Computed values

Q: What does PBEsol give for Zr3Hf3Y4O18 (Cm, No. 8) (7.5 GPa) (remark: doubtful)?
A: The electron effective mass m* is 0.86 m_e.

Q: What does HSE06 give for wolframite InTaO4 (P2/c) (-2% biaxial strain in the (010) plane)?
A: The calculated min. direct gap is 5.572 eV and the median ħω of optical transitions is 9.952 eV.

Task: estimate the LDA result for WTa2S4Se2 (P-6m2) (-4.5% biaxial strain in the (0001) plane).
Answer: average DOS within approximately ±0.2 eV of the Fermi level 0.539 states/eV per atom

Task: estimate the MACE-MPA-0 (machine-learned potential) result for InRh2Ta2 (I4/mmm, No. 139) (remark: without LO-TO splitting).
Answer: highest phonon wavenumber at q = 0 (without LO–TO splitting) 136 cm-1